1. SrPbZrTiO6 (space group Pmm2), +1.5% uniaxial strain along [001]: DFT-LDA computed band gap 2.3 eV
2. PbMoO₃Se (space group Amm2): DFT (PBEsol) formation energy per atom -1.3 eV/atom
3. rock salt InN: DFT (PBE) lattice parameter along the a axis 4.708 Å, ρ 8.199 g/cc, ⟨dNN⟩ 2.354 Å; vs experiment: InN (wurtzite, P63mc): density = 6810 kg/m³ (300 K)
4. In5P4As (space group R3m): SevenNet-l3i5+D3(BJ) (machine-learned potential) elastic stiffness coefficient c44 30.82 GPa